Computed values

1. alpha-quartz SiO2 [P3221], Al on Si's site next to C on O's site, charge +3: r²SCAN q<sub>Bader</sub>(O) for one atom 1.1 Å from the defect center -1.03 e, q<sub>Bader</sub>(O) for one atom 2.0 Å from the defect center -1.61 e, q<sub>Bader</sub>(O) for one atom 2.1 Å from the defect center -1.61 e, q<sub>Bader</sub>(Si) for one atom 3.3 Å from the defect center 3.15 e, q<sub>Bader</sub>(O) for one atom 3.3 Å from the defect center -1.57 e, q<sub>Bader</sub>(Si) for one atom 3.4 Å from the defect center 3.19 e